Compound  Symmetry  System  Theory  Remark  Result
Ge4SSn2Te5  P3m1  -  DFT (r2SCAN)  -  c13 18.91 GPa; c33 28.45 GPa; c44 25.68 GPa; Poisson's ratio from the Hill-averaged bulk and shear moduli 0.217; longitudinal acoustic velocity (polycrystalline average) 3.190 km s⁻¹; polycrystalline transverse sound velocity 1.918 km s⁻¹
Co3CuNi2  P3m1  -  DFT (PBEsol)  -  magnetization M 1.0 μ_B/atom
Mg2MoO4  C2/c  -  DFT (r2SCAN)  -  atomic volume 16 A^3/atom
Al2B2GaNP4  Imm2  -  PET-MAD-S 1.6 (machine-learned potential)  -  formation energy -0.4 eV/atom
CoRh3Ru4  Pm  -0.8% biaxial strain in the (001) plane  DFT (r2SCAN)  -  density of states within about 0.2 eV of the Fermi energy 0.954 states/eV per atom; spin polarization P close to the Fermi level 6.11 %; max. atomic spin moment ms 1.973 μB
Al3Co4Pt  P4mm  -  hybrid DFT (HSE06)  doubtful: it includes the strain energy of another functional's geometry  formation energy -0.5 eV/atom
AgAu  Pm-3m  -  LDA (VWN)  doubtful  average Fermi velocity 11.20 10⁵ m/s
Cu2Pd3W  P4/mmm  +1% biaxial strain in the (001) plane  PET-OMAD-S (machine-learned potential)  -  strain energy 1.485 meV atom⁻¹; average in-plane stress (tensile positive) 1.779 GPa
Hf2Se6Ti  R-3  -  r2SCAN+D3(BJ)  -  formation energy -1.5 eV/atom
C2TaW2  P6_3/mmc  -  DFT (PBEsol)  -  atomic volume 12 A^3/atom
CsIO6Pt  P312  -  MACE-MPA-0 (machine-learned potential)  -  lowest zone-center optical phonon frequency (negative if imaginary) 24.00 cm⁻¹
Al2Co3  P4/mmm  +1% biaxial strain in the (001) plane  DFT (PBEsol)  -  atomic volume 11 A^3/atom